Calculated properties

* a-SiO2 slab with 4.1 surface OH per nm², Mo(CO)6 adsorbed, cell footprint 1.45 nm²: HSE06-D3(BJ)//r2SCAN+rVV10 (remark: not checked against measurements; one patch of a glass that a learned potential made; the slab has a lower form) molecular E_ads, negative for exothermic adsorption -0.89 eV
* a-Si3N4 surface bearing 4.3 NH2 groups and 4.3 NH groups per nm², tricarbonyl(trimethylenemethane)ruthenium adsorbed on a full inhibitor layer of benzotriazole (bound by benzotriazole + NH2* → C6H4N3* + NH3; 3.4 per nm²), less one molecule per cell,, cell footprint 1.16 nm²: r2SCAN+rVV10 (remark: not checked against measurements; one patch of a glass that a learned potential made; the slab has a lower form) molecular E_ads, negative for exothermic adsorption -0.74 eV
* bare ruthenium(0001), tetrakis(ethylmethylamido)hafnium adsorbed on a full inhibitor layer of butanethiol (bound by BuSH → C4H9S* + ½ H2; 5.7 per nm²), less one molecule per cell,, cell footprint 1.57 nm²: optB88-vdW//r2SCAN+rVV10 (remark: not checked against measurements) molecular E_ads, negative for exothermic adsorption -1.01 eV
* bare W(110), MoF6 adsorbed on a full inhibitor layer of 3-hexyne (bound by hexyne → C6H9* + ½ H2; 3.4 per nm²), less one molecule per cell,, 1.48 nm² cell: rev-vdW-DF2//r2SCAN+rVV10 (remark: not checked against measurements) molecular E_ads, negative for exothermic adsorption -2.57 eV
* bare Co(0001), MoO2Cl2 adsorbed on a full inhibitor layer of acetylacetone (enol) (bound by Hacac → C5H7O2* + ½ H2; 2.7 per nm²), 1.47 nm² cell: optB88-vdW//r2SCAN+rVV10 (remark: not checked against measurements; the adsorbed precursor is ionized, so this holds only at about one per cell) molecular E_ads, negative for exothermic adsorption -0.61 eV
* bare molybdenum(110), 1,3-dimethylimidazol-2-ylidene adsorbed, cell footprint 1.12 nm²: RPBE//r2SCAN+rVV10 (remark: not checked against measurements) molecular E_ads, negative for exothermic adsorption -1.62 eV
* a-TiO2 slab with 4.1 surface OH per nm², tetrakis(dimethylamido)hafnium adsorbed on a full inhibitor layer of bis(dimethylamino)dimethylsilane (bound by SiMe2(NMe2)2 + H* → SiC4H12N* + C2H7N; 2.0 per nm²), less one molecule per cell,, cell footprint 1.46 nm²: rev-vdW-DF2//r2SCAN+rVV10 (remark: not checked against measurements; one patch of a glass that a learned potential made) molecular E_ads, negative for exothermic adsorption -1.59 eV
* clean TiN (100) facet, (2,4-dimethylpentadienyl)(ethylcyclopentadienyl)ruthenium adsorbed on a full inhibitor layer of butylphosphonic acid (bound by BuPO3H2 → PC4H10O3* + ½ H2; 5.6 per nm²), less one molecule per cell,, cell footprint 1.78 nm²: optB88-vdW//r2SCAN+rVV10 (remark: not checked against measurements) molecular E_ads, negative for exothermic adsorption -0.93 eV